At the hybrid DFT (HSE06) level, Y at the Al position adjacent to Si at the Al position in w-aluminium nitride (charge 0, spin 1/2, about C1 symmetry, nucleus: Al with 4 N at 1.88 to 1.90 Å, 5.28 Å from the atom with the most spin) shows a quadrupole coupling constant CQ(²⁷Al) of 2.15 MHz, a nuclear quadrupole coupling asymmetry η of 0.40, a N↑ − N↓ in the atom's Voronoi cell of 0.007 electrons, a s-projected spin magnetization within the atom's PAW sphere of 0.003 electrons and a p-projected spin magnetization within the atom's PAW sphere of 0.002 electrons.